Simulation summary

tetragonal SrGaN (P4/nmm, No. 129) (-1% uniaxial strain along [100]) was studied in optB88-vdW, where its density of states within about 0.2 eV of the Fermi energy equals 0.166 states/eV per atom, its strain energy equals 0.423 meV per atom and its applied uniaxial stress (σ > 0 for tension) equals -0.949 GPa. monoclinic ordered In0.5Al1.5NAs (Cm, No. 8) was studied in PBEsol, where its volume equals 17 Å³/atom. orthorhombic Mg2AuGa3 (Pmm2, No. 25) was studied in PET-OMat-S (machine-learned potential) (remark: doubtful: it relaxed to a cell whose proportions differ from the given one's by over 8%), where its volume equals 19 Å³/atom. Within MS-PBEl, tetragonal Ru2NiAl3 (P4/mmm, No. 123) is found to have a computed VBM–CBM gap of 0.0 eV. cubic ScZrNi2 (Fm-3m, No. 225) (on the lattice of ScZrRu2) was studied in PBEsol, where its average nearest-neighbor distance ⟨d_NN⟩ equals 2.769 angstrom and its mean bond length between the Ni site and its 8 nearest neighbours equals 2.769 angstrom. Within PBEsol+DMFT, SrCaRh4Sn4 (Cmmm) (-1.5% uniaxial strain along [001]) is found to have a computed VBM–CBM gap of 0.0 eV. Ag2InAlTe2Se2 (P1) was studied in MACE-MPA-0 (machine-learned potential), where its volume equals 30 Å³/atom. rhombohedral Zr2VMo2 (R-3m, No. 166) (on the lattice of Ti2VMo2) was studied in PBEsol (remark: without LO-TO splitting), where its maximum zone-center phonon frequency (no LO-TO splitting) equals 286 cm-1. Th2As2Se (P-3m1) was studied in r2SCAN (remark: without LO-TO splitting), where its maximum zone-center phonon frequency (no LO-TO splitting) equals 180 cm-1. Within r2SCAN, KGeO6I (P312) (+1.2% uniaxial strain along [1-100]) (remark: without LO-TO splitting) is found to have a maximum zone-center phonon frequency (no LO-TO splitting) of 716 cm-1. Within r2SCAN, cubic MgLaYAl (F-43m, No. 216) is found to have a second-order elastic constant C44 of 53.65 GPa, a VRH Poisson's ratio of 0.223, a longitudinal wave velocity of the polycrystalline aggregate of 4.680 km s⁻¹, a speed of sound (shear waves, polycrystal) of 2.794 km s⁻¹ and a Debye temperature (elastic) of 306.8 K. Within r2SCAN, orthorhombic CsRb2AgF4 (Imm2, No. 44) is found to have a volume of 22 Å³/atom. monoclinic SrSnTe2 (Cm, No. 8) was studied in r2SCAN, where its formation energy equals -1.1 eV per atom. Within r2SCAN, triclinic RbCdYBr5Cl (P1, No. 1) (-1% uniaxial strain along [001]) is found to have a total (electronic + ionic) dielectric constant of 7. Ga3AlP3Sb (Cm) was studied in HSE06 (remark: without LO-TO splitting), where its maximum zone-center phonon frequency (no LO-TO splitting) equals 418 cm-1. Sr2PtCuAs2 (P-6m2) was studied in PET-MAD-S 1.6 (machine-learned potential), where its volume equals 23 Å³/atom.